DFT results

compound  case  functional  remark  result
porous methylated silica glass (SiCOH) containing two CH3 groups per three Si (modeled by Si₂₇C₁₈O₄₅H₅₄)  reaction Si-CH3 + H2 → Si-H + CH4 of one molecule with one Si-CH3 bond, transition state for one representative 1.84 Å Si–C bond, attacked Si coordinated by 3 O and 1 C, leaving C by 3 H and 1 Si at 111°, 111° and 112° to that bond  r2SCAN+rVV10  the glass is a bond-switching model; other bonds change too  net charge on the attacked Si by Bader partitioning 3.20 e; AIM charge on the departing carbon atom -0.52 e; net Bader charge on the reacting molecule's attacking H -0.51 e; transferred-H Bader charge 0.10 e
amorphous SiC:H dielectric whose H atomic fraction is 42% (represented by Si₄₀C₄₄H₆₀)  reaction Si-H + H2 → Si-H + H2 of one molecule with one Si-H bond, at one 1.48 Å bond picked as typical, with the attacked Si bonded to H at 1.48, C at 1.85, C at 1.87 and C at 1.89 Å, and the leaving H to 1 Si, at the transition state  r2SCAN+rVV10  the glass is a bond-switching model; other bonds change too  net charge on the attacked Si by Bader partitioning 2.81 e; AIM charge on the departing hydrogen atom -0.34 e; net Bader charge on the reacting molecule's attacking H -0.51 e; transferred-H Bader charge 0.06 e
hydrogenated a-Si containing 10 atomic percent hydrogen (represented by H₁₂Si₁₀₈)  reaction Si-Si + H2 → Si-H + H-Si of one molecule with one Si-Si bond, at one 2.43 Å bond picked for a low product, with the attacked Si bonded to 4 Si, and the leaving Si to 4 Si at angles of 62°, 91° and 119° to the bond, before the molecule comes  r2SCAN+rVV10  a learned potential made the glass  net charge on the attacked Si by Bader partitioning -0.12 e; AIM charge on the departing silicon atom -0.11 e
amorphous hydrogenated silicon carbonitride (a-SiCN:H) containing 39 at.% hydrogen (Si₃₆N₂₂C₂₈H₅₄ model)  reaction Si-CH3 + H2S → Si-SH + CH4 of one molecule with one Si-CH3 bond, at one 1.87 Å bond picked as typical, with the attacked Si bonded to 1 H and 3 C, and the leaving C to 3 H and 1 Si at angles of 105°, 113° and 114° to the bond, in the product  r2SCAN+rVV10  the glass is a bond-switching model  net charge on the attacked Si by Bader partitioning 2.69 e; q_Bader(S of the molecule) -0.67 e
amorphous silicon oxycarbide with 9% C and no H (modelled as Si42C10O64)  reaction Si-C + HF → Si-F + H-C of one molecule with one Si-C bond, at one 1.89 Å bond picked as typical, with the attacked Si bonded to 3 O and 1 C, and the leaving C to 4 Si at angles of 107°, 114° and 117° to the bond, in the product  r2SCAN+rVV10  the glass is a bond-switching model  net charge on the attacked Si by Bader partitioning 3.25 e; AIM charge on the departing carbon atom -2.11 e; q_Bader(F of the molecule) -0.86 e; transferred-H Bader charge 0.01 e
methylated silica glass (SiCOH) with three Si atoms per methyl group (simulation cell Si₃₀C₁₀O₅₅H₃₀)  reaction Si-O + NH3 → Si-NH2 + H-O of one molecule with one Si-O bond, at one 1.63 Å bond picked for a low product, with the attacked Si bonded to 3 O and 1 C, and the leaving O to 2 Si at an angle of 151° to the bond, in the product  r2SCAN+rVV10  the glass is a bond-switching model  net charge on the attacked Si by Bader partitioning 3.11 e; AIM charge on the departing oxygen atom -1.50 e; q_Bader(N of the molecule) -1.63 e; transferred-H Bader charge 0.65 e
amorphous fluorinated silicon oxide (SiOF) with 7 at.% fluorine (simulation cell Si₃₆F₈O₆₈)  reaction Si-O + H2 → Si-H + H-O of one molecule with one Si-O bond, at one 1.62 Å bond picked for a low transition state, with the attacked Si bonded to 1 F and 3 O, and the leaving O to 2 Si at an angle of 122° to the bond, in the product  r2SCAN+rVV10  the glass is a bond-switching model  net charge on the attacked Si by Bader partitioning 3.12 e; AIM charge on the departing oxygen atom -1.46 e; net Bader charge on the reacting molecule's attacking H -0.64 e; transferred-H Bader charge 0.66 e
a-SiN:H with 20 at.% H (Si₄₄N₆₂H₂₆ model)  reaction Si-H + NH3 → Si-NH2 + H2 of one molecule with one Si-H bond, at one 1.49 Å bond picked for a low product, with the attacked Si bonded to 1 H and 3 N, and the leaving H to 1 Si, at the transition state  r2SCAN+rVV10  the glass is a bond-switching model  net charge on the attacked Si by Bader partitioning 3.05 e; AIM charge on the departing hydrogen atom -0.48 e; q_Bader(N of the molecule) -1.49 e; transferred-H Bader charge 0.35 e
non-crystalline SiO₂ with 1 mol of OH per 6 mol of Si (simulation cell Si₃₆O₇₅H₆)  reaction Si-O + H2O → Si-OH + H-O of one molecule with one Si-O bond, after reaction at a typical 1.62 Å bond between the Si under attack (4 O neighbors) and the leaving O (2 Si neighbors, bond angle 142°)  r2SCAN+rVV10  the glass is a bond-switching model  net charge on the attacked Si by Bader partitioning 3.24 e; AIM charge on the departing oxygen atom -1.49 e; q_Bader(O of the molecule) -1.47 e; transferred-H Bader charge 0.66 e
amorphous hydrogenated silicon carbonitride (a-SiCN:H) containing 21 at.% hydrogen (Si₄₆N₃₂C₂₆H₂₈ model)  reaction Si-H + NH3 → Si-NH2 + H2 of one molecule with one Si-H bond, at one 1.48 Å bond picked as typical, with the attacked Si bonded to 1 H, 1 N and 2 C, and the leaving H to 1 Si, before the molecule comes  r2SCAN+rVV10  the glass is a bond-switching model  net charge on the attacked Si by Bader partitioning 2.78 e; AIM charge on the departing hydrogen atom -0.66 e
amorphous SiBCN with 8% H (modelled as Si28B24N54C8H10)  reaction Si-N + H2 → Si-H + H-N of one molecule with one Si-N bond, at one 1.77 Å bond picked as typical, with the attacked Si bonded to 4 N, and the leaving N to 1 B and 2 Si at angles of 110° and 130° to the bond, in the product  r2SCAN+rVV10  the glass is a bond-switching model; other bonds change too; the attacked bond doesn't fully break  net charge on the attacked Si by Bader partitioning 3.05 e; AIM charge on the departing nitrogen atom -1.98 e; net Bader charge on the reacting molecule's attacking H -0.74 e; transferred-H Bader charge 0.44 e
amorphous Hf2Si2O5N2  reaction Si-N + NH3 → Si-NH2 + H-N of one molecule with one Si-N bond, at one 1.78 Å bond picked for a low transition state, with the attacked Si bonded to 2 O and 2 N, and the leaving N to 1 Si and 3 Hf at angles of 98°, 112° and 136° to the bond, with the molecule beside it, before it reacts  r2SCAN+rVV10  a learned potential made the glass; other bonds change too  net charge on the attacked Si by Bader partitioning 3.15 e; AIM charge on the departing nitrogen atom -1.99 e; q_Bader(N of the molecule) -1.24 e; transferred-H Bader charge 0.44 e
organosilicate glass (SiCOH) with one methyl group to each Si (modelled as Si22C22O33H66)  reaction Si-O + H2 → Si-H + H-O of one molecule with one Si-O bond, at one 1.63 Å bond picked as typical, with the attacked Si bonded to 3 O and 1 C, and the leaving O to 2 Si at an angle of 133° to the bond, at the transition state  r2SCAN+rVV10  the glass is a bond-switching model  net charge on the attacked Si by Bader partitioning 3.07 e; AIM charge on the departing oxygen atom -1.52 e; net Bader charge on the reacting molecule's attacking H -0.59 e; transferred-H Bader charge 0.53 e
amorphous phase of SiO₂  reaction Si-O + HF → Si-F + H-O of one molecule with one Si-O bond, single typical site, bond length 1.63 Å, target Si coordination: 4 O, leaving O coordination: 2 Si, bond angle at O: 126°, molecule alongside but not yet reacted  r2SCAN+rVV10  a learned potential made the glass  net charge on the attacked Si by Bader partitioning 3.26 e; AIM charge on the departing oxygen atom -1.63 e; q_Bader(F of the molecule) -0.78 e; transferred-H Bader charge 0.74 e
amorphous phase of Si₂N₂O  reaction Si-N + H2O → Si-OH + H-N of one molecule with one Si-N bond, at one 1.75 Å bond picked as typical, with the attacked Si bonded to 1 O and 3 N, and the leaving N to 3 Si at angles of 87° and 134° to the bond, in the product  r2SCAN+rVV10  a learned potential made the glass; other bonds change too; the attacked bond doesn't fully break  net charge on the attacked Si by Bader partitioning 3.14 e; AIM charge on the departing nitrogen atom -1.96 e; q_Bader(O of the molecule) -1.48 e; transferred-H Bader charge 0.44 e
CH₂-bridged OSG (SiCOH) with CH₂ at 25% of the bridging sites (modeled as Si₃₂C₁₆O₄₈H₃₂)  reaction Si-C + HCl → Si-Cl + H-C of one molecule with one Si-C bond, at one 1.9 Å bond picked for a low product, with the attacked Si bonded to 1 O and 3 C, and the leaving C to 2 H and 2 Si at angles of 108°, 109° and 117° to the bond, at the transition state  r2SCAN+rVV10  the glass is a bond-switching model  net charge on the attacked Si by Bader partitioning 2.85 e; AIM charge on the departing carbon atom -1.22 e; q_Bader(Cl of the molecule) -0.61 e; transferred-H Bader charge 0.25 e